Computed values

## single WS2 sheet, one impact of a neutral 25 eV Ar atom, along the surface normal, projectile path 1.08 Å from S at the top and 1.12 Å from W 1.6 Å down from the top, 0 K slab, depths from the highest atom of the host, negative above it
r2SCAN molecular dynamics results
remark: one trajectory, not a mean
potential energy gain after 67.4 fs: 14.57 eV
potential energy gain after 85.5 fs: 16.90 eV
potential energy gain after 100.3 fs: 17.08 eV
potential energy gain after 127 fs: 17.02 eV
potential energy gain after 140 fs: 16.60 eV
potential energy gain after 180.6 fs: 7.96 eV

## initially clean asymmetric-dimer Si(100)-p(2×2) with HBr added to a coverage of 6.8 × 10¹⁴ cm⁻², recoil ejection of SiBr3(SiH) from the surface, SiBr3(SiH) group with 2 Si–Si bonds to the solid and its Si at 3.10 Å below the outermost atom, launched as a whole with 7.341 eV along the outward normal, 1.18 nm² surface cell, T = 0 K, single trajectory
r2SCAN molecular dynamics results
potential energy gain after 453.15 fs: 5.35 eV
potential energy gain after 614.63 fs: 5.38 eV